DFT results

Task: estimate the r²SCAN+rVV10 shifted to the HSE06 gap result for K3SbCl7 [Cm].
Answer: refractive index at 589 nm (at 33° from c) 0.89, refractive index at 589 nm (at 10° from b) 1.67 and refractive index at 589 nm (at 49° from a) 1.77

Task: estimate the r²SCAN shifted to the HSE06 gap result for KMnS<sub>2</sub> [No. 15].
Answer: refractive index at 589 nm (at 30° from c) 1.66, refractive index at 589 nm (along b) 1.96 and refractive index at 589 nm (at 59° from a) 2.38

Q: What does r²SCAN+U shifted to the HSE06 gap give for Ca<sub>4</sub>Mg<sub>3</sub>FeSi<sub>8</sub>O<sub>24</sub> [No. 1]?
A: The refractive index at 589 nm (at 38° from a) is 1.70, the refractive index at 589 nm (at 47° from b) is 1.71 and the refractive index at 589 nm (at 48° from c) is 1.73.

Task: estimate the r²SCAN+U shifted to the HSE06 gap result for RbCeMgCl<sub>6</sub> [No. 163].
Answer: refractive index at 589 nm (across c) 1.57 and refractive index at 589 nm (along c) 1.54

Task: estimate the r²SCAN+U shifted to the HSE06 gap result for NiSbBO5 [C2/c].
Answer: refractive index at 589 nm (at 12° from c) 1.87, refractive index at 589 nm (along b) 1.96 and refractive index at 589 nm (at 37° from a) 1.96

Q: What does r²SCAN shifted to the HSE06 gap give for Na2NpTiS4 [P2/m]?
A: The refractive index at 589 nm (along a) is 1.61, the refractive index at 589 nm (perpendicular to the ab plane) is 2.46 and the refractive index at 589 nm (along b) is 2.98.

Q: What does r²SCAN+U shifted to the HSE06 gap give for Ba2UO4 [Pbam]?
A: The refractive index at 589 nm (along a) is 2.17, the refractive index at 589 nm (along b) is 2.04 and the refractive index at 589 nm (along c) is 2.17.

Q: What does r²SCAN shifted to the HSE06 gap give for KLaF<sub>4</sub> [No. 62]?
A: The refractive index at 589 nm (along a) is 1.50, the refractive index at 589 nm (along b) is 1.52 and the refractive index at 589 nm (along c) is 1.51.

Q: What does r²SCAN shifted to the HSE06 gap give for Sn<sub>5</sub>F<sub>12</sub> [No. 14]?
A: The refractive index at 589 nm (along b) is 1.76, the refractive index at 589 nm (at 21° from c) is 1.76 and the refractive index at 589 nm (at 16° from a) is 1.79.

Task: estimate the r²SCAN+rVV10 shifted to the HSE06 gap result for Ag2TeSeS2 [Cc, no. 9].
Answer: refractive index at 589 nm (at 51° from c) 3.82, refractive index at 589 nm (at 22° from a) 4.16 and refractive index at 589 nm (along b) 4.46

Task: estimate the r²SCAN shifted to the HSE06 gap result for SrZnF<sub>4</sub> [No. 14].
Answer: refractive index at 589 nm (nearly perpendicular to the bc plane) 1.47, refractive index at 589 nm (along b) 1.49 and refractive index at 589 nm (at 6° from c) 1.49
Experiment gives SrZnF4 (I41/a) a refractive index of 1.455 (at 589 nm, in the basal plane).

Task: estimate the r²SCAN+rVV10 shifted to the HSE06 gap result for CuSb<sub>2</sub>F<sub>12</sub> [No. 2].
Answer: refractive index at 589 nm (at 27° from c) 1.46, refractive index at 589 nm (at 20° from a) 1.48 and refractive index at 589 nm (at 36° from b) 1.48

Task: estimate the r²SCAN+U shifted to the HSE06 gap result for NiFePa<sub>2</sub>O<sub>8</sub> [No. 82].
Answer: refractive index at 589 nm (across c) 2.58 and refractive index at 589 nm (along c) 2.50

Q: What does r²SCAN+rVV10 shifted to the HSE06 gap give for Pb<sub>2</sub>SiSe<sub>4</sub> [No. 14]?
A: The refractive index at 589 nm (at 8° from c) is 3.24, the refractive index at 589 nm (along b) is 3.29 and the refractive index at 589 nm (nearly perpendicular to the bc plane) is 3.36.

Task: estimate the r²SCAN+rVV10 shifted to the HSE06 gap result for C<sub>6</sub>H<sub>16</sub>Cl<sub>2</sub>N<sub>2</sub> [No. 14].
Answer: refractive index at 589 nm (along b) 1.61, refractive index at 589 nm (nearly perpendicular to the ab plane) 1.61 and refractive index at 589 nm (at 5° from a) 1.62

Q: What does r²SCAN shifted to the HSE06 gap+SOC give for YBiWO<sub>6</sub> [No. 163]?
A: The refractive index at 589 nm (across c) is 2.54 and the refractive index at 589 nm (along c) is 2.49.